Sc3Rh3Fe2CoCd3 [Imm2]; optB86b-vdW; average DOS within approximately ±0.4 eV of the Fermi level 1.013 states/eV per atom; spin polarization near the Fermi level -58.41 %; maximum local spin moment 2.176 μB
TaNbPt2Pd8 [C2/m]; vdW-DF-cx; average DOS within approximately ±0.4 eV of the Fermi level 0.648 states/eV per atom
MgCd5Pt4Au2 [I4/mmm]; rev-vdW-DF2; average DOS within approximately ±0.4 eV of the Fermi level 0.279 states/eV per atom
In3Al3N2As4 [P3m1]; HSE06 hybrid DFT; average DOS within approximately ±0.4 eV of the Fermi level 0.066 states/eV per atom
Zr2AgAuZn2 [Amm2]; HSE06 hybrid DFT; average DOS within approximately ±0.4 eV of the Fermi level 0.468 states/eV per atom; mixing energy relative to ZrAgZn and ZrAuZn in the P-6m2 structure -0.386 meV/atom
TiTa3Nb2C6 [P3m1]; revTPSS; average DOS within approximately ±0.4 eV of the Fermi level 0.323 states/eV per atom
BaSn2 [P63/mmc]; DFT (PBEsol); average DOS within approximately ±0.4 eV of the Fermi level 0.340 states/eV per atom; ab-plane unscreened plasma frequency 2.356 eV; (ρλ)_avg over directions 51.88 10⁻¹⁶ Ω m²; basal-plane ρλ 47.54 10⁻¹⁶ Ω m²; ρ0λ along c 63.46 10⁻¹⁶ Ω m²
La3Bi6SbAs2 [C2/m]; HSE06 hybrid DFT; average DOS within approximately ±0.4 eV of the Fermi level 0.475 states/eV per atom
Pb3Si5 [Pmm2]; r²SCAN+rVV10; average DOS within approximately ±0.4 eV of the Fermi level 0.229 states/eV per atom
Ca3In6BiSb2 [C2/m]; TM; average DOS within approximately ±0.4 eV of the Fermi level 0.420 states/eV per atom
Ta2V2Si4Sb3P [I4mm]; BEEF-vdW; average DOS within approximately ±0.4 eV of the Fermi level 0.327 states/eV per atom; mixing energy relative to TaVSi2Sb2 and TaVSi2P2 in the P4mm structure 67.28 meV/atom
Pt2SOTe2 [Cm]; HSE12; average DOS within approximately ±0.4 eV of the Fermi level 0.147 states/eV per atom
ZrTi2N [C2/m]; r2SCAN meta-GGA; average DOS within approximately ±0.4 eV of the Fermi level 0.551 states/eV per atom
SrMg4 [Fmmm]; HSE06 hybrid DFT; average DOS within approximately ±0.4 eV of the Fermi level 0.547 states/eV per atom; ω_max(Γ) of the simulation cell 268.7 1/cm
scandium trialuminide (ScAl3) [R-3m]; MS-B86bl; average DOS within approximately ±0.4 eV of the Fermi level 0.349 states/eV per atom
In4AlN3Sb2 [Cm]; r2SCAN meta-GGA; average DOS within approximately ±0.4 eV of the Fermi level 0.200 states/eV per atom
Au4Si [I-42m]; DFT-LDA; average DOS within approximately ±0.4 eV of the Fermi level 0.149 states/eV per atom
Pd9InSb2 [P-3m1]; DFT-LDA; average DOS within approximately ±0.4 eV of the Fermi level 0.367 states/eV per atom
IrSbTe [Pmn21]; DFT (PBEsol); average DOS within approximately ±0.4 eV of the Fermi level 0.091 states/eV per atom; ω_max(Γ) of the simulation cell 224.3 1/cm
Cr3Si-type Mo3Pt; SG4; average DOS within approximately ±0.4 eV of the Fermi level 1.004 states/eV per atom
cobalt digermanide (CoGe2) [Cmce]; r²SCAN+rVV10; average DOS within approximately ±0.4 eV of the Fermi level 0.381 states/eV per atom
SrInN [P4/nmm]; r²SCAN+SOC; average DOS within approximately ±0.4 eV of the Fermi level 0.152 states/eV per atom
AuCu [Pmma]; r2SCAN meta-GGA; average DOS within approximately ±0.4 eV of the Fermi level 0.305 states/eV per atom; direction-averaged Drude plasma frequency 8.717 eV; (ρλ)_avg over directions 7.920 10⁻¹⁶ Ω m²
Mg2PtAuSb2 [P-4m2]; DFT-LDA; average DOS within approximately ±0.4 eV of the Fermi level 0.224 states/eV per atom; mixing energy relative to MgPtSb and MgAuSb in the F-43m structure -30.86 meV/atom
Ca2Mg3InZn4 [C222]; HSE06 hybrid DFT; average DOS within approximately ±0.4 eV of the Fermi level 0.432 states/eV per atom; ω_max(Γ) of the simulation cell 264.6 1/cm
SrGaSi [P-6m2]; DFT (PBEsol); average DOS within approximately ±0.4 eV of the Fermi level 0.363 states/eV per atom
indium bismuthide (InBi) [F-43m]; optPBE-vdW; average DOS within approximately ±0.4 eV of the Fermi level 0.171 states/eV per atom
TaIrRhAl [R3m]; r2SCAN meta-GGA; average DOS within approximately ±0.4 eV of the Fermi level 0.836 states/eV per atom; ω_max(Γ) of the simulation cell 287.0 1/cm
Co5Al2In [I4/mmm]; WC; average DOS within approximately ±0.4 eV of the Fermi level 0.991 states/eV per atom; spin polarization near the Fermi level -40.65 %; maximum local spin moment 1.784 μB
Zr3P4 [I-43d]; HISS; average DOS within approximately ±0.4 eV of the Fermi level 0.106 states/eV per atom
Hf2VIrO8 [Cmm2]; DFT (PBEsol); average DOS within approximately ±0.4 eV of the Fermi level 0.196 states/eV per atom; Voigt–Reuss–Hill shear modulus 92.97 GPa; Young's modulus (Voigt–Reuss–Hill average) 247.3 GPa; polycrystalline Poisson's ratio ν (Hill average) 0.330; isotropic aggregate VP 6.392 km/s; polycrystalline transverse sound velocity 3.220 km/s
Sr2La4Pd3Pt3 [I4/mmm]; r²SCAN+SOC; average DOS within approximately ±0.4 eV of the Fermi level 0.536 states/eV per atom